Compound  System  Functional  Remark  Result
clean wz-ZnO(10-10) surface  surface Zn atom (bonded to 3 O, and to O of the adsorbate; level with the adsorbate-free surface's top heavy atom; one of 2 alike) beside reacted hexafluoroacetylacetone (enol) (split into C5HF6O2 (on Zn) and H (on O)), coverage 0.75 per nm²  r2SCAN ΔSCF on r2SCAN+rVV10 geometries  its lab check passed, but had no case like this; other products may be lower  Zn 2p3/2 binding energy shift relative to the substrate peak 0.22 eV; Zn 2p3/2 CLS in the initial-state approximation, relative to the substrate peak 0.06 eV; relaxation contribution to the Zn 2p3/2 chemical shift with respect to the substrate peak 0.16 eV
W diffusion along the coincidence interface of Mo(110) with Si-terminated 3C-SiC(111)  matched at 6:5 surface cells, rotated by 19.5°, SiC strained by 2.3% and 0.2%  r²SCAN  this method missed its lab check; an idealized interface; may depend on the cell's width  Q ∥ [-111] (incl. any defect formation) 3.38 eV; Q ∥ [1-12] (incl. any defect formation) 3.60 eV; activation energy in the easiest direction minus the bulk value -1.33 eV; difference between grain-boundary and bulk activation energies plus segregation energy (lowest-barrier direction) -1.32 eV